{"compound": "Ca₇PbO₄Po₄", "space_group": "I-42m", "method": "LDA", "hole effective mass (harmonic mean over directions) [mₑ]": 0.377}
{"compound": "Bi2Te3", "space_group": "R3m", "system": "sheet, 3 layers", "method": "r2SCAN+D3(BJ)", "hole effective mass (harmonic mean over directions) [mₑ]": 2.217}
{"compound": "Cd₄HgS₂Se₃", "space_group": "Cm", "method": "AK13", "hole effective mass (harmonic mean over directions) [mₑ]": 0.414}
{"compound": "In₂Al₃GaTe₅Se", "space_group": "Cm", "method": "MS-B86bl", "hole effective mass (harmonic mean over directions) [mₑ]": 0.545}
{"compound": "InRhF₆", "space_group": "C2/m", "system": "free-standing 2D crystal, 3 monolayers", "method": "optB88-vdW", "hole effective mass (harmonic mean over directions) [mₑ]": 4.807}
{"compound": "silicon monoselenide", "space_group": "Cmc2₁", "system": "free-standing 2D crystal, 3 monolayers", "method": "vdW-DF-cx", "hole effective mass (harmonic mean over directions) [mₑ]": 3.222}
{"compound": "B₂NP", "space_group": "P-4m2", "method": "PBEsol", "hole effective mass (harmonic mean over directions) [mₑ]": 0.299, "modulus of rigidity (Hill average) [GPa]": 210.8, "Hill Young's modulus E_H [GPa]": 487.9, "C11 [GPa]": 522.2, "C12 [GPa]": 55.23}
{"compound": "Pb2Cd6Se4TeS3", "space_group": "Fmm2", "method": "r2SCAN", "remark": "doubtful", "hole effective mass (harmonic mean over directions) [mₑ]": 1.416}
{"compound": "Cd5Se4Te", "space_group": "I-4", "method": "GAM", "hole effective mass (harmonic mean over directions) [mₑ]": 0.182}
{"compound": "MgPb3S4", "space_group": "R-3m", "method": "r2SCAN+rVV10+SOC", "remark": "doubtful: the gap is so narrow that the bands may be inverted", "hole effective mass (harmonic mean over directions) [mₑ]": 0.159}
{"compound": "Rb₂HgGeSe₄", "space_group": "I-4", "method": "r2SCAN", "hole effective mass (harmonic mean over directions) [mₑ]": 0.776}
{"compound": "RbLiSnCl₆", "space_group": "P312", "method": "r2SCAN", "remark": "doubtful", "hole effective mass (harmonic mean over directions) [mₑ]": 5.629}
{"compound": "Ti3SiO8", "space_group": "P3m1", "method": "r2SCAN", "remark": "doubtful", "hole effective mass (harmonic mean over directions) [mₑ]": 1.778}
{"compound": "Ba2CaAl2P4", "space_group": "C2/m", "method": "PBEsol", "remark": "doubtful: the gap is so narrow that the bands may be inverted", "hole effective mass (harmonic mean over directions) [mₑ]": 0.695}
{"compound": "LiSr4Ta3O12", "space_group": "Im-3m", "method": "mBEEF", "remark": "doubtful", "hole effective mass (harmonic mean over directions) [mₑ]": 1.665}
{"compound": "Ca₄HfPtO₈", "space_group": "P2/m", "method": "r2SCAN+rVV10", "remark": "doubtful", "hole effective mass (harmonic mean over directions) [mₑ]": 4.282}
{"compound": "diyttrium triselenide", "space_group": "C2/c", "method": "mBEEF", "remark": "doubtful", "hole effective mass (harmonic mean over directions) [mₑ]": 0.579}
{"compound": "WMo₂S₆", "space_group": "Cm", "method": "r2SCAN+D3(BJ)", "hole effective mass (harmonic mean over directions) [mₑ]": 0.788}
{"compound": "HgZn₃Te₄", "space_group": "Pmm2", "method": "WC", "hole effective mass (harmonic mean over directions) [mₑ]": 0.133}
{"compound": "Cd₃ZnS₃Se", "space_group": "Pmm2", "method": "r2SCAN", "hole effective mass (harmonic mean over directions) [mₑ]": 0.344}
{"compound": "ScIn₂N₃", "space_group": "P-3m1", "method": "r2SCAN+D3(BJ)-ATM", "hole effective mass (harmonic mean over directions) [mₑ]": 0.427}
{"compound": "ScBi3Se6", "space_group": "P21/m", "method": "PBEsol", "hole effective mass (harmonic mean over directions) [mₑ]": 0.861, "modulus of rigidity (Hill average) [GPa]": 12.99, "Hill Young's modulus E_H [GPa]": 35.21, "Poisson's ratio (Hill)": 0.355, "polycrystalline longitudinal sound velocity [km s⁻¹]": 2.853}
{"compound": "K₂MgSnS₄", "space_group": "I-42m", "method": "GAM", "hole effective mass (harmonic mean over directions) [mₑ]": 1.173, "modulus of rigidity (Hill average) [GPa]": 13.40, "Hill Young's modulus E_H [GPa]": 33.81, "C11 [GPa]": 40.21, "C12 [GPa]": 12.66, "C13 [GPa]": 7.03}
{"compound": "Ga₆AsN₅", "space_group": "P31m", "method": "PBEsol", "hole effective mass (harmonic mean over directions) [mₑ]": 0.341, "modulus of rigidity (Hill average) [GPa]": 86.90, "Hill Young's modulus E_H [GPa]": 219.5, "frequency of the highest optical mode at Γ in the computed cell [cm⁻¹]": 639.3, "enthalpy of mixing ΔH_mix from the P63mc end members GaN and GaAs [meV/atom]": 143.2, "Poisson's ratio (Hill)": 0.263}
{"compound": "CsAgSnCl₆", "space_group": "P312", "method": "HSEsol", "remark": "doubtful", "hole effective mass (harmonic mean over directions) [mₑ]": 5.142}
{"compound": "Sb₆Se₄S₂Te₃", "space_group": "P-1", "method": "r2SCAN", "hole effective mass (harmonic mean over directions) [mₑ]": 0.425}
{"compound": "Ga2TeSe", "space_group": "Pnma", "system": "sheet, 1 layer", "method": "rVV10", "hole effective mass (harmonic mean over directions) [mₑ]": 2.097}
{"compound": "Al2Se5", "space_group": "C2/m", "method": "r2SCAN+D3(BJ)", "hole effective mass (harmonic mean over directions) [mₑ]": 0.815}
{"compound": "Mg₂MnI₆", "space_group": "P-31m", "method": "HISS", "remark": "doubtful", "hole effective mass (harmonic mean over directions) [mₑ]": 1.171}
{"compound": "Ag₂Al₆As₃PTe₄", "space_group": "Fmm2", "method": "HISS", "hole effective mass (harmonic mean over directions) [mₑ]": 0.638}
{"compound": "NbOBr2", "space_group": "P-1", "method": "r2SCAN+D3(BJ)", "remark": "doubtful", "hole effective mass (harmonic mean over directions) [mₑ]": 6.224}
{"compound": "KRb₃Cu₂Au₂Cl₄Br₈", "space_group": "P-4m2", "method": "PBEsol", "hole effective mass (harmonic mean over directions) [mₑ]": 0.214}